ordered Sr0.5Ca0.5O2 [C2, no. 5] (+3% equibiaxial strain in (001), other strain components zero) was studied in PET-OMat-S (machine-learned potential), where its strain energy equals 13.38 meV/atom and its average in-plane stress (σ_xx + σ_yy)/2 (tensile > 0) equals 4.648 GPa.

Within PBEsol, CoIr3Sb4Te4 [R3, no. 146] (+2.4% equibiaxial strain in (0001), other strain components zero) is found to have a strain energy of 21.88 meV/atom and an average in-plane stress (σ_xx + σ_yy)/2 (tensile > 0) of 6.430 GPa.

Within PET-OMAD-S+D3(BJ) (machine-learned potential), orthorhombic SiS2 (shear strain of +1.8% between the [100] and [010] directions) is found to have a strain energy of 0.305 meV/atom and a shear stress σ_s of 0.245 GPa.

Within PBEsol+SOC, Ga2Se2Te [I41md, no. 109] (-4.5% biaxial strain parallel to (110)) is found to have a strain energy of 15.75 meV/atom and an average in-plane stress (σ_xx + σ_yy)/2 (tensile > 0) of -2.154 GPa.

Zn2GaPN4 [I-4, no. 82] (+1% biaxial strain parallel to (001)) was studied in r2SCAN+D4, where its strain energy equals 1.669 meV/atom and its average in-plane stress (σ_xx + σ_yy)/2 (tensile > 0) equals 2.519 GPa.

Within MS1, tetragonal KN3 [I4/mcm] (-3% uniaxial strain along [100], other dimensions held) is found to have a strain energy of 3.540 meV/atom and a uniaxial stress (+ tensile, − compressive) of -1.528 GPa.

InSnF5 [Immm] (-0.75% biaxial strain in the (001) plane) was studied in r2SCAN+SOC, where its strain energy equals 0.763 meV/atom and its average in-plane stress (σ_xx + σ_yy)/2 (tensile > 0) equals -0.811 GPa.

Within MACE-MPA-0 (machine-learned potential), Al4NP2Sb [P-4m2, no. 115] (-0.8% biaxial strain parallel to (110)) is found to have a strain energy of 0.978 meV/atom and an average in-plane stress (σ_xx + σ_yy)/2 (tensile > 0) of -1.024 GPa.

Hg2ZnSeTe2 [Imm2, no. 44] (ε_[100] = -1.2%, uniaxial) was studied in SOGGA11, where its strain energy equals 0.788 meV/atom and its uniaxial stress (+ tensile, − compressive) equals -0.549 GPa.

Within PBEsol, In4Al2AsSb5 [P3m1] (+2% biaxial strain in the (0001) plane) is found to have a strain energy of 7.549 meV/atom and an average in-plane stress (σ_xx + σ_yy)/2 (tensile > 0) of 1.842 GPa.

Ca2LaTaO6 [C2/m, no. 12] (shear strain of +2.25% between the [100] and [010] directions) was studied in r2SCAN, where its strain energy equals 0.408 meV/atom and its shear stress σ_s equals 0.409 GPa.

Within r2SCAN+rVV10, PbBrI [P21/m, no. 11] (+1% biaxial strain parallel to (100)) is found to have a strain energy of 0.652 meV/atom and an average in-plane stress (σ_xx + σ_yy)/2 (tensile > 0) of 0.262 GPa.

antiperovskite Sr3NSb [Pm-3m] (-3% biaxial strain in the (001) plane, other dimensions held) was studied in PBEsol, where its strain energy equals 22.09 meV/atom and its average in-plane stress (σ_xx + σ_yy)/2 (tensile > 0) equals -4.594 GPa.

antiperovskite Ca3SnO [Pm-3m] (+1.5% biaxial strain in the (111) plane) was studied in vdW-DF2, where its strain energy equals 3.914 meV/atom and its average in-plane stress (σ_xx + σ_yy)/2 (tensile > 0) equals 1.801 GPa.

SrCa2As2 [P-3m1, no. 164] (-1.2% biaxial strain parallel to (0001)) was studied in mBEEF, where its strain energy equals 2.561 meV/atom and its average in-plane stress (σ_xx + σ_yy)/2 (tensile > 0) equals -0.951 GPa.

Within PBEsol, RaAlInTe4 [I222] (-1.2% uniaxial strain along [100]) is found to have a strain energy of 0.741 meV/atom and a uniaxial stress (+ tensile, − compressive) of -0.541 GPa.

Within PBEsol, half-Heusler ZrPtSn (ε_[001] = +3%, uniaxial) is found to have a strain energy of 8.570 meV/atom and a uniaxial stress (+ tensile, − compressive) of 4.424 GPa.

Within MACE-MPA-0 (machine-learned potential), Ca2PF [Pmmn, no. 59] (+2% biaxial strain parallel to (001)) is found to have a strain energy of 4.954 meV/atom and an average in-plane stress (σ_xx + σ_yy)/2 (tensile > 0) of 1.808 GPa.

Within PET-MAD-S 1.6+D3(BJ) (machine-learned potential), BiSAt [P21/m, no. 11] (ε_[100] = +4.5%, uniaxial) is found to have a strain energy of 2.137 meV/atom and a uniaxial stress (+ tensile, − compressive) of 0.401 GPa.

Within MACE-MPA-0 (machine-learned potential), Hf2ZrN [Cmmm] (+2.4% uniaxial strain along [010]) is found to have a strain energy of 5.664 meV/atom and a uniaxial stress (+ tensile, − compressive) of 4.280 GPa.

Within LDA, ordered Cd0.5Zn0.5Te [Pmm2, no. 25] (-1% biaxial strain parallel to (001)) is found to have a strain energy of 1.118 meV/atom and an average in-plane stress (σ_xx + σ_yy)/2 (tensile > 0) of -0.588 GPa.

InAuI2 [C2/m, no. 12] (ε_[100] = -1%, uniaxial) was studied in MACE-MPA-0 (machine-learned potential), where its strain energy equals 0.041 meV/atom and its uniaxial stress (+ tensile, − compressive) equals -0.035 GPa.

6H-SiC [P63mc, no. 186] (-1% biaxial strain parallel to (10-10)) was studied in GFN1-xTB (tight binding), where its strain energy equals 3.246 meV/atom and its average in-plane stress (σ_xx + σ_yy)/2 (tensile > 0) equals -4.657 GPa.

Y3CuSnS7 [P63] (+2% biaxial strain in the (0001) plane) was studied in PET-MAD-S 1.6+D3(BJ) (machine-learned potential), where its strain energy equals 4.940 meV/atom and its average in-plane stress (σ_xx + σ_yy)/2 (tensile > 0) equals 1.807 GPa.